Simulation summary

According to BEEF-vdW on rev-vdW-DF2 geometries, an ordered monolayer of the alcohol C4H10O (R-OH → RO* + H*, R = butyl, H* on a surface anion) on bare rutile SnO2(110) (remark: not checked against measurements; sensitive to the slab's thickness; a small difference, which magnifies errors; at one density or more, protons moved, so the layer isn't quite the equation's product) has a reaction energy per additional molecule as coverage goes from 3.11 to 4.66 nm⁻² (negative if favourable) of -0.7 eV.
At the rev-vdW-DF2 level, an ordered monolayer of the phosphonic acid C6H7O3P (R-PO(OH)2 → RPO3H* + ½ H2, R = phenyl) on clean platinum (111) surface (remark: not checked against measurements; a small difference, which magnifies errors; at one density or more, includes a rearrangement of the surface) shows a reaction energy per additional molecule as coverage goes from 4.28 to 5.00 nm⁻² (negative if favourable) of -1.3 eV.